First-principles data

Within DFT-PBE, LiBr in P63/mmc (-1% biaxial strain in the (10-10) plane) is found to have a calculated bandgap energy of 5.0 eV. Measurements on unstrained LiBr (Fm-3m) find a band gap of 7.9 eV. FeCo5Pt6 in Cmmm, No. 65 (+1.5% isotropic strain within the (001) plane) was studied in MACE-MPA-0 (machine-learned potential), where its elastic strain energy equals 7.966 meV atom⁻¹ and its average in-plane normal stress (+ tensile, − compressive) equals 6.160 GPa.